Computed values

Crystal & Symmetry & Functional & Result \\
\hline
Y2Cu3In & Cm & MACE-MPA-0 (machine-learned potential) & shear modulus (Hill average) 17.96 GPa; Young's modulus (Hill average) 49.62 GPa; Poisson's ratio (Hill average) 0.382; longitudinal speed of sound in a polycrystal 3.750 km/s; transverse speed of sound in a polycrystal 1.641 km/s; elastic Debye temperature 203.1 K \\
Au5AgSi & P4/mmm & PET-OMAD-S (machine-learned potential) & shear modulus (Hill average) 26.49 GPa; Young's modulus (Hill average) 74.77 GPa; elastic constant C11 165.8 GPa; elastic constant C12 127.1 GPa; elastic constant C13 124.9 GPa; elastic constant C33 178.4 GPa \\